According to r2SCAN+rVV10, Ru4NiAl3Ge2 (C2/m) (remark: doubtful: it includes the strain energy of another functional's geometry) has an energy of formation of -0.57 eV per atom.
According to r2SCAN+rVV10, ZrCo₂Ge₂ (I4/mmm, no. 139) has an energy of formation of -0.45 eV per atom.
According to GGA-PBEsol, CoRu₅Nb₄ (C2/m, no. 12) has an energy of formation of -0.20 eV per atom.
At the HSE level, ZnAgPtSc (F4̄3m, no. 216) (remark: doubtful: it includes the strain energy of another functional's geometry) shows an energy of formation of -0.69 eV per atom.